Calculated properties

DFT-LDA run on tetragonal Br6InSeTl in No. 82 (remark: doubtful: the cell and its end members may not have kept one structure) finished: mixing enthalpy with respect to I4/m Tl2SeBr6 and I4/m In2SeBr6 = 0.063 meV atom⁻¹